ωB97X-D3(BJ) predicts that TaH3I2 + AlH3 → TaH4I + AlH2I (gas-phase ligand exchange) has a d(Ta–H) of the new bond in the first product of 1.75 Å, a MBO(Ta–H) for the new bond in the first product of 0.97, a Hirshfeld atomic charge of tantalum in product 1 of 0.52 e, a r(Al–I) for the bond formed in the second product of 2.45 Å, an Al–I Mayer bond order in the second product (new bond) of 1.20 and a q_Hirshfeld(Al) in product 2 of 0.46 e.